Task: estimate the HSE06-D3(BJ)//r2SCAN+rVV10 result for the ligand transfer F* + B(CH3)3 → CH3* + BF(CH3)2, which hands CH3 to a top Al atom (originally bonded to 5 F) on non-crystalline AlF3 (1.39 nm² surface cell) (remark: not checked against measurements; one site of one small amorphous model).
Answer: pre-reaction adsorption energy, negative for a bound state -0.58 eV, energy change of reaction, separated reactants to products after desorption 0.25 eV, reaction energy from the separated reactants to the adsorbed products, before desorption -0.13 eV and reaction energy of the product desorption step 0.38 eV